DFT results

With DD-PBE0 on HSE06 geometries, we obtain for a nearest-neighbor V_O–C_N pair in sinoite (Si2N2O) (charge +2, spin 1/2, about C1 symmetry, nucleus: Si with 1 O at 1.62 Å, 2 N at 1.71 to 1.75 Å and 1 C at 1.80 Å, 1.8 Å from the atom with the most spin) a net spin on the atom (in its Voronoi cell) of 0.016 electrons.

Calculations on V_Hf in HfSiO4 (space group I41/amd) (charge +1, spin 1/2, about C1 symmetry, nucleus: Hf with 8 O at 2.11 to 2.29 Å, 4.22 Å from the atom with the most spin) with DD-PBE0 on HSE06 geometries (remark: the state is in doubt) yield a net spin on the atom (in its Voronoi cell) of 0.000 electrons.

Calculations on a nearest-neighbor V_Si–Se_Si pair in Si-I (charge 0, spin 1, about C3v symmetry, nucleus: Si with 4 Si at 2.36 Å, 3.96 Å from the atom with the most spin, mean of 3 alike) with DD-PBE0 on HSE06 geometries (remark: the ground state is unsure) yield a net spin on the atom (in its Voronoi cell) of 0.025 electrons.

With r2SCAN on HSE06 geometries, we obtain for Cu on Ga's site in wurtzite GaN (space group P63mc) (charge +1, spin 3/2, about C3v symmetry, nucleus: Cu with 4 N at 1.96 Å, part of the defect and with the most spin) a net spin on the atom (in its Voronoi cell) of 0.842 electrons.